DFT results

Q: What does r²SCAN+D3(BJ)-ATM+SOC give for ordered ZrS1.5Te0.5 (No. 156)?
A: The electronic DOS in a window of about ±0.4 eV centered on the Fermi energy is 0.422 states/eV per atom.